{"compound": "interstitial oxygen close to the interface of SiO2 with the (1-100) face of 4H-SiC", "system": "0.1 Å deep in the amorphous SiO2 measured from interface #2, number of Si bonds 3 for charge +2 e and 2 for charge -2 e", "method": "DFT (r2SCAN)", "remark": "one site in one model; its rebonding leaves an atom further out short of a bond; its depth differs with its charge; the same calculation in HSE06 missed its lab check", "0/-2 CTL referenced to the 4H-SiC VBM [eV]": 2.57}